Computed values

r2SCAN+rVV10 with HSE06 band edges gives an I-for-Se substitution (I_Se) in monoclinic GaSe [C2/m, monoclinic] (site 4i at 0.04 0 0.33) (remark: further charges may be stable) a (+/-) charge transition level above the VBM of 1.83 eV and a (+/-) charge transition level below the CBM of 0.32 eV. HSE06 gives a Ga vacancy (V_Ga) in CuPt-ordered In0.5Ga0.5P a (+/0) charge transition level above the VBM of 0.89 eV and a (+/0) charge transition level below the CBM of 0.60 eV.